Within transition-state theory on rev-vdW-DF2//r²SCAN+rVV10, tricarbonyl(trimethylenemethane)ruthenium adsorbed on a full inhibitor layer of hexafluoroacetylacetone (enol) (bound by Hhfac → C5HO2F6* + ½ H2; 2.7 per nm²), less one molecule per cell, on clean (111) facet of Cu (1.48 nm² cell) (remark: not checked against measurements; the inhibitors move aside, over an unknown barrier; with estimated vibrations) is found to have a 150 °C rate constant for desorption as the intact molecule, as log10(k/s⁻¹) of 11.5 and a 250 °C rate constant for desorption as the intact molecule, as log10(k/s⁻¹) of 12.8. Within transition-state theory on optB88-vdW//r²SCAN+rVV10, tetrakis(dimethylamido)hafnium adsorbed on a full inhibitor layer of octylphosphonic acid (bound by OctPO3H2 + OH* → PC8H17O3* + H* + H2O; 5.0 per nm²) on amorphous HfO2 with 6.7 OH/nm² (1.19 nm² cell) (remark: not checked against measurements; one patch of a glass that a learned potential made; the reference layer relaxed to a lower form; with estimated vibrations) is found to have a 150 °C rate constant for desorption as the intact molecule, as log10(k/s⁻¹) of 10.5 and a 250 °C rate constant for desorption as the intact molecule, as log10(k/s⁻¹) of 12.2. MoCl5 adsorbed on a full inhibitor layer of trimethoxy(propyl)silane (bound by Si(nPr)(OMe)3 + H* → SiC5H13O2* + CH4O; 2.0 per nm²) on amorphous WO3 surface bearing 4.1 OH groups per square nanometer, a model of the native oxide on W metal (1.46 nm² cell) was studied in transition-state theory on optB88-vdW//r²SCAN+rVV10 (remark: not checked against measurements; one patch of a glass that a learned potential made; with estimated vibrations), where its 250 °C rate constant for desorption as the intact molecule, as log10(k/s⁻¹) equals 11.0, its 400 °C rate constant for desorption as the intact molecule, as log10(k/s⁻¹) equals 12.2 and its 550 °C rate constant for desorption as the intact molecule, as log10(k/s⁻¹) equals 13.0. Within transition-state theory on optB88-vdW//r²SCAN+rVV10, (cyclopentadienyl)tris(dimethylamido)hafnium adsorbed on a full inhibitor layer of 1-octanethiol (bound by OctSH → C8H17S* + ½ H2; 6.1 per nm²), less one molecule per cell, on clean (110) facet of W (1.48 nm² cell) (remark: not checked against measurements; with estimated vibrations) is found to have a 150 °C rate constant for desorption as the intact molecule, as log10(k/s⁻¹) of 10.8 and a 250 °C rate constant for desorption as the intact molecule, as log10(k/s⁻¹) of 12.4. Bis(N,N'-diisopropylacetamidinato)cobalt adsorbed on a full inhibitor layer of (dimethylamino)trimethylsilane (bound by SiMe3(NMe2) + H* → SiC3H9* + C2H7N; 0.7 per nm²) on methylated amorphous SiO2 (a model of SiOCH), with 2.8 Si-CH3 and 1.4 OH per nm² (1.45 nm² cell) was studied in transition-state theory on HSE06-D3(BJ)//r²SCAN+rVV10 (remark: not checked against measurements; one patch of a glass that a learned potential made; the slab may have a lower form; with estimated vibrations), where its 150 °C rate constant for desorption as the intact molecule, as log10(k/s⁻¹) equals 9.9 and its 250 °C rate constant for desorption as the intact molecule, as log10(k/s⁻¹) equals 11.9. Within transition-state theory on HSE06-D3(BJ)//r²SCAN+rVV10, HfCl4 adsorbed on a full inhibitor layer of acetylacetone (enol) (bound by Hacac + OH* → C5H7O2* + H2O; 3.0 per nm²), less one molecule per cell, on hydroxylated m-ZrO2(-111) with 4.5 bridging OH/nm² (1.33 nm² cell) (remark: not checked against measurements; the reference layer relaxed to a lower form; with estimated vibrations) is found to have a 150 °C rate constant for desorption as the intact molecule, as log10(k/s⁻¹) of -8.2, a 250 °C rate constant for desorption as the intact molecule, as log10(k/s⁻¹) of -2.9 and a 350 °C rate constant for desorption as the intact molecule, as log10(k/s⁻¹) of 0.6. Tetrakis(dimethylamido)hafnium adsorbed on a full inhibitor layer of butanethiol (bound by BuSH + NH2* → C4H9S* + NH3; 3.4 per nm²) on NH2/H-terminated Si(100)-(2×1) (one of each per dimer, all NH2 on the same side of the dimer row) (1.18 nm² cell) was studied in transition-state theory on r²SCAN+rVV10 (remark: not checked against measurements; with estimated vibrations), where its 150 °C rate constant for desorption as the intact molecule, as log10(k/s⁻¹) equals 12.6. H2 adsorbed on a full inhibitor layer of 1,3-dimethylimidazol-2-ylidene (bound by IMe → C5H7N2* + ½ H2; 3.8 per nm²) on bare Ru(0001) (1.57 nm² cell) was studied in transition-state theory on optB88-vdW//r²SCAN+rVV10 (remark: r2SCAN+rVV10 missed its lab check on layers' densities and losses), where its 150 °C rate constant for desorption as the intact molecule, as log10(k/s⁻¹) equals 12.4, its 250 °C rate constant for desorption as the intact molecule, as log10(k/s⁻¹) equals 12.4, its 350 °C rate constant for desorption as the intact molecule, as log10(k/s⁻¹) equals 12.3 and its 450 °C rate constant for desorption as the intact molecule, as log10(k/s⁻¹) equals 12.3. H2 adsorbed on a full inhibitor layer of acetylacetone (enol) (bound by Hacac → C5H7O2* + ½ H2; 2.4 per nm²) on clean (111) facet of Pt (1.67 nm² cell) was studied in transition-state theory on rev-vdW-DF2//r²SCAN+rVV10 (remark: r2SCAN+rVV10 missed its lab check on layers' densities and losses), where its 150 °C rate constant for desorption as the intact molecule, as log10(k/s⁻¹) equals 12.2, its 250 °C rate constant for desorption as the intact molecule, as log10(k/s⁻¹) equals 12.2, its 350 °C rate constant for desorption as the intact molecule, as log10(k/s⁻¹) equals 12.2 and its 450 °C rate constant for desorption as the intact molecule, as log10(k/s⁻¹) equals 12.1. Within transition-state theory on HSE06-D3(BJ)//r²SCAN+rVV10, (cyclopentadienyl)tris(dimethylamido)hafnium adsorbed on Si0.5Ge0.5(100)(2×1) at 1 ML H coverage (one H on each dimer atom) (1.22 nm² cell) (remark: not checked against measurements; one random arrangement of the alloy) is found to have a 150 °C rate constant for desorption as the intact molecule, as log10(k/s⁻¹) of 10.3, a 250 °C rate constant for desorption as the intact molecule, as log10(k/s⁻¹) of 12.0 and a 350 °C rate constant for desorption as the intact molecule, as log10(k/s⁻¹) of 13.1. Within transition-state theory on optB88-vdW//r²SCAN+rVV10, Si(NCO)4 adsorbed on a full inhibitor layer of butanethiol (bound by BuSH → C4H9S* + ½ H2; 5.9 per nm²) on bare Mo(110) (1.54 nm² cell) (remark: not checked against measurements; its electronic state is in doubt; with estimated vibrations) is found to have a 150 °C rate constant for desorption as the intact molecule, as log10(k/s⁻¹) of 11.8 and a 250 °C rate constant for desorption as the intact molecule, as log10(k/s⁻¹) of 13.0. Within transition-state theory on rev-vdW-DF2//r²SCAN+rVV10, bis(cyclopentadienyl)ruthenium adsorbed on (0001) face of beta-Si3N4 with a mixed termination of 6.0 Cl and 6.0 NH per square nanometre (1.50 nm² cell) (remark: not checked against measurements) is found to have a 150 °C rate constant for desorption as the intact molecule, as log10(k/s⁻¹) of 12.8. Bis(ethylcyclopentadienyl)ruthenium adsorbed on a full inhibitor layer of p-toluidine (bound by toluidine → C7H8N* + ½ H2; 5.6 per nm²) on bare TiN(100) (1.78 nm² cell) was studied in transition-state theory on r²SCAN+rVV10 (remark: not checked against measurements; with estimated vibrations), where its 150 °C rate constant for desorption as the intact molecule, as log10(k/s⁻¹) equals 12.8. Tetrakis(dimethylamido)hafnium adsorbed on a full inhibitor layer of ethanol (bound by EtOH + OH* → C2H5O* + H2O; 5.7 per nm²), less one molecule per cell, on wurtzite CoO(0001) with 5.7 bridging OH per nm² (a model of cobalt's native oxide) (1.40 nm² cell) was studied in transition-state theory on optB88-vdW//r²SCAN+rVV10 (remark: not checked against measurements; this method nearly closes the oxide's gap; with estimated vibrations), where its 150 °C rate constant for desorption as the intact molecule, as log10(k/s⁻¹) equals 10.2, its 250 °C rate constant for desorption as the intact molecule, as log10(k/s⁻¹) equals 12.0 and its 350 °C rate constant for desorption as the intact molecule, as log10(k/s⁻¹) equals 13.1.